According to HSE06-D3(BJ)//r²SCAN+rVV10 with a CCSD(T) cluster correction, the reaction O-GaMe2* + glycol → O-GaMe(OCH2CH2OH)* + CH4 (co-reactant's ligand exchange; following O-H* + GaMe3 → O-GaMe2* + CH4; the grafted Ga is bonded to one O and one OH of the surface) on α-cristobalite SiO2(101) surface with 4.9 single silanol groups/nm² (lateral cell size 1.63 nm²) (remark: not checked against measurements; includes a rearrangement of the surface) has a pre-reaction adsorption energy (negative = energetically favorable) of -1.23 eV.